DFT results

crystal & symmetry & system & functional & remark & result \\
\hline
TiTaSn4 & I4/mcm, tetragonal & neutral Sn interstitial, 24-atom cell & HSE06 & - & density of electronic states g(E) within roughly 0.4 eV on either side of the Fermi level 0.365 states/eV per atom \\
Rb2OsF6 & P-3m1, trigonal & neutral F monovacancy, 27-atom cell & LDA & - & density of electronic states g(E) within roughly 0.4 eV on either side of the Fermi level 0.474 states/eV per atom; spin polarisation in the vicinity of the Fermi level -95.06 %; net μ_spin per cell 7 Bohr magnetons; largest single-site spin moment (m_max) 2.274 Bohr magnetons \\
Sr2Rh4Ga3Sn & P-4m2 & - & BLYP & - & density of electronic states g(E) within roughly 0.4 eV on either side of the Fermi level 0.463 states/eV per atom \\
RhSn2 & I4/mcm, tetragonal & As-for-Sn substitution, 6.25% As & LDA & - & density of electronic states g(E) within roughly 0.4 eV on either side of the Fermi level 0.414 states/eV per atom \\
Hf2Pt9Sb & P4/mmm, tetragonal & Sc-for-Hf substitution, 1 in 4 & r²SCAN+D3(BJ)-ATM & - & density of electronic states g(E) within roughly 0.4 eV on either side of the Fermi level 0.343 states/eV per atom \\
Cr4SnSe8 & F-43m, cubic & neutral antisite Sn on the Se sublattice (3-fold site), 26-atom cell & LDA & - & density of electronic states g(E) within roughly 0.4 eV on either side of the Fermi level 0.464 states/eV per atom; spin polarisation in the vicinity of the Fermi level 12.70 %; net μ_spin per cell 21.62 Bohr magnetons; largest single-site spin moment (m_max) 2.850 Bohr magnetons \\
Y2SbTe & P4/mmm, tetragonal & - & r2SCAN & doubtful & density of electronic states g(E) within roughly 0.4 eV on either side of the Fermi level 0.357 states/eV per atom \\
Ta3AlB8 & P6/mmm, hexagonal & Cl-for-B substitution (site 1 of 2), 12.5% Cl & HSE06 & doubtful: the average over energy may be far from the value at the Fermi level itself, and can even change the other way & density of electronic states g(E) within roughly 0.4 eV on either side of the Fermi level 0.211 states/eV per atom \\
Ga6N5As & Cm & neutral N vacancy (site 3 of 5), 24-atom cell & r²SCAN+SOC & - & density of electronic states g(E) within roughly 0.4 eV on either side of the Fermi level 0.142 states/eV per atom \\
ZrRh3Ge2 & P63/mmc & Si substituting for Ge, 1 in 12 & HSE06 & - & density of electronic states g(E) within roughly 0.4 eV on either side of the Fermi level 0.232 states/eV per atom \\
Sc6P2Te3S & P-1, triclinic & - & LDA & - & density of electronic states g(E) within roughly 0.4 eV on either side of the Fermi level 0.476 states/eV per atom \\
TiFe6Sn6 & P6/mmm, hexagonal & Sb-for-Sn substitution (site 1 of 3), 1 in 18 & LDA & not the ground state & density of electronic states g(E) within roughly 0.4 eV on either side of the Fermi level 0.987 states/eV per atom; spin polarisation in the vicinity of the Fermi level -29.89 %; net μ_spin per cell 38.97 Bohr magnetons; largest single-site spin moment (m_max) 2.092 Bohr magnetons \\
RhAl5 & I4/mcm, tetragonal & - & MS-B86bl & - & density of electronic states g(E) within roughly 0.4 eV on either side of the Fermi level 0.311 states/eV per atom \\
SnGe11 & R3, rhombohedral & - & HSE06 & - & density of electronic states g(E) within roughly 0.4 eV on either side of the Fermi level 0.018 states/eV per atom \\
La2Pd3PtAgGa3 & Cm & - & r2SCAN & - & density of electronic states g(E) within roughly 0.4 eV on either side of the Fermi level 0.541 states/eV per atom \\
HfZrTaS6 & P3m1, trigonal & Nb-for-Ta substitution, 1 in 4 & r2SCAN & - & density of electronic states g(E) within roughly 0.4 eV on either side of the Fermi level 0.267 states/eV per atom \\
Ta3Nb3B8 & P-1, triclinic & - & r2SCAN & - & density of electronic states g(E) within roughly 0.4 eV on either side of the Fermi level 0.273 states/eV per atom; E_mix (ref. Ta3B4 and Nb3B4, both Immm) -2.551 meV per atom \\
ThCr2Si2-type BaRu2As2 & I4/mmm, tetragonal & neutral Ru monovacancy, 25-atom cell & r2SCAN & - & density of electronic states g(E) within roughly 0.4 eV on either side of the Fermi level 0.436 states/eV per atom \\
ScCoPdZn & F-43m & Ni substituting for Pd, 1 in 8 & PBEsol & - & density of electronic states g(E) within roughly 0.4 eV on either side of the Fermi level 0.522 states/eV per atom \\
Cr4VTe8 & P-3m1, trigonal & - & r2SCAN & - & density of electronic states g(E) within roughly 0.4 eV on either side of the Fermi level 0.433 states/eV per atom; spin polarisation in the vicinity of the Fermi level 63.32 %; largest single-site spin moment (m_max) 3.449 Bohr magnetons \\
Co4MnAlGa2 & P4/mmm & - & PBEsol & - & density of electronic states g(E) within roughly 0.4 eV on either side of the Fermi level 0.630 states/eV per atom; spin polarisation in the vicinity of the Fermi level 47.33 %; largest single-site spin moment (m_max) 2.817 Bohr magnetons; E_mix (ref. Co2MnGa and Co2AlGa, both Fm-3m) 13.25 meV per atom \\
MgPd7Sb2As2 & C2/m & neutral Pd vacancy (12-fold site), 48-atom cell & r2SCAN & - & density of electronic states g(E) within roughly 0.4 eV on either side of the Fermi level 0.430 states/eV per atom \\
L12 ScGa3 & Pm-3m & Sn substituting for Ga, 1 in 24 & LDA & doubtful & density of electronic states g(E) within roughly 0.4 eV on either side of the Fermi level 0.349 states/eV per atom \\
V6GaNi & Pm-3, cubic & - & v2-sregTM & - & density of electronic states g(E) within roughly 0.4 eV on either side of the Fermi level 1.261 states/eV per atom; spin polarisation in the vicinity of the Fermi level 8.88 %; largest single-site spin moment (m_max) 0.274 Bohr magnetons \\
LiSrZnF6 & P312, trigonal & neutral Li interstitial, 27-atom cell & rev-vdW-DF2 & - & density of electronic states g(E) within roughly 0.4 eV on either side of the Fermi level 0.581 states/eV per atom \\
L12 TiCo3 & Pm-3m & Sb substituting for Co, 1 in 24 & PBEsol & doubtful & density of electronic states g(E) within roughly 0.4 eV on either side of the Fermi level 1.213 states/eV per atom; spin polarisation in the vicinity of the Fermi level -18.39 %; net μ_spin per cell 6.365 Bohr magnetons; largest single-site spin moment (m_max) 0.680 Bohr magnetons \\
NiAs-type AuSn & - & Ag-for-Au substitution, 4.17% Ag & r²SCAN+SOC & doubtful & density of electronic states g(E) within roughly 0.4 eV on either side of the Fermi level 0.410 states/eV per atom \\
Hf2Zr3Al & Amm2, orthorhombic & - & LAK & - & density of electronic states g(E) within roughly 0.4 eV on either side of the Fermi level 0.751 states/eV per atom \\
cubic perovskite BaNbO3 & Pm-3m, cubic & Ge-for-Nb substitution, 7.14% Ge & r2SCAN & - & density of electronic states g(E) within roughly 0.4 eV on either side of the Fermi level 0.245 states/eV per atom \\
Sc4Hf3TaN8 & R-3m, rhombohedral & Mo-for-Hf substitution, 1 in 6 & SOGGA & - & density of electronic states g(E) within roughly 0.4 eV on either side of the Fermi level 0.270 states/eV per atom \\
Sn2GeSi4C3 & Cm, monoclinic & - & OFR2 & - & density of electronic states g(E) within roughly 0.4 eV on either side of the Fermi level 0.177 states/eV per atom \\
Mn2CoIn & F-43m & - & N12 & doubtful & density of electronic states g(E) within roughly 0.4 eV on either side of the Fermi level 0.763 states/eV per atom; spin polarisation in the vicinity of the Fermi level 38.50 %; largest single-site spin moment (m_max) 2.875 Bohr magnetons \\